Calculated properties

tetragonal Ba2Mn3As2O2 [I4/mmm] | DFT (r2SCAN) (remark: not the ground state; doubtful: it relaxed to a cell whose proportions differ from the given one's by over 8%) | density of states within about 0.2 eV of the Fermi level 0.351 states/eV per atom | spin polarisation near the Fermi level -47.73 % | largest spin moment on one atom 4.359 μB
tetragonal BaSr3Sb2O [I4mm] | r2SCAN+D3(BJ) | calculated widest gap near the Fermi level 1.115 eV | calculated gap between filled and empty levels 1.115 eV
tetragonal TiTa2NbC4 [P4mm], (110)-oriented surface, slab thickness = 11.0 Å | r2SCAN+SOC | surface energy 1.72 J/m2
rhombohedral LaAuO [R-3m], (11-20)-oriented surface, slab thickness = 10.1 Å | r2SCAN+D3(BJ)-ATM | surface energy 0.88 J/m2
trigonal Hf2SnS3Se3 [P3m1] | HSE06+D3(BJ) | calculated widest gap near the Fermi level 0.958 eV | calculated gap between filled and empty levels 0.958 eV
HfSeHBr [R3m] | rVV10 | hole mass (harmonic mean over directions) 0.747 m_e | shear modulus (Hill average) 24.02 GPa | Young's modulus (Hill average) 60.88 GPa | elastic constant C11 143.9 GPa | elastic constant C12 41.62 GPa
trigonal CdHg3Zn2S6 [P3m1], neutral S vacancy (V_S) (site 1 of 6), 36-atom cell, μ_i = μ_i(pure element) | DFT-PBEsol | formation energy 1.57 eV
tetragonal PtPd9Zn2 [P4/mmm] | HISS | density of states within about 0.4 eV of the Fermi level 0.675 states/eV per atom
NiAs-type magnesium telluride [P63/mmc], Re at the Mg position (Re_Mg), 1 out of 18 | r2SCAN+rVV10 (remark: doubtful: it includes the strain energy of another functional's geometry) | substitution energy 4.87 eV
tetragonal MgNi2Si2 [I4/mmm] | hybrid DFT (HSE06) | calculated band gap 0.00 eV
orthorhombic RuCo3Cu4Au [Imm2] | DFT-PBEsol | volume 12.0 Å³/atom
hexagonal HfZrN2 [P-6m2], (11-20)-oriented surface, slab thickness = 6.3 Å | MACE-MPA-0 (machine-learned potential) | surface energy 2.19 J/m2
orthorhombic YRhPt [Imma], neutral Pt-on-Y antisite (Pt_Y), 36-atom cell, μ_i = μ_i(pure element) | r2SCAN+SOC (remark: doubtful: it includes the strain energy of another functional's geometry) | formation energy 1.56 eV
Ti2RhCo5 [I4/mmm], neutral Rh vacancy, 32-atom cell | DFT-PBEsol | density of states within about 0.4 eV of the Fermi level 1.265 states/eV per atom | spin polarisation near the Fermi level -36.08 % | net spin moment of the cell 15.42 μB | largest spin moment on one atom 0.996 μB
tetragonal ScPd2Ni [P4/mmm], neutral Pd-on-Ni antisite (Pd_Ni), 32-site supercell | DFT-PBEsol | density of states within about 0.4 eV of the Fermi level 0.871 states/eV per atom | spin polarisation near the Fermi level -15.94 % | largest spin moment on one atom 0.256 μB
tetragonal Sr2AgGa3Ge4 [P-4m2], neutral Ag-on-Ga antisite (Ag_Ga) (5-fold site), 30-atom cell, μ_i = μ_i(pure element) | DFT (r2SCAN) | formation energy 0.03 eV